trigonal Ti2RhAl3 (space group P3m1, no. 156) by AM05 => volume 15.6 Å³/atom